Simulation summary

ordered Ga0.5Al0.5Sb (P3m1) by GGA-PBE → lowest q = 0 optical phonon frequency ν_opt (minus sign if imaginary) 42.61 cm^-1
PdNiSi2 (P21/m) by PET-OMat-S (machine-learned potential) → lowest q = 0 optical phonon frequency ν_opt (minus sign if imaginary) 115.9 cm^-1
HfTiS4 (P21/m) by r²SCAN → lowest q = 0 optical phonon frequency ν_opt (minus sign if imaginary) 60.64 cm^-1
K2 Ni3 O8 Sb1 (R-3m) by CHGNet 0.3.0 (machine-learned potential) → lowest q = 0 optical phonon frequency ν_opt (minus sign if imaginary) -186.5 cm^-1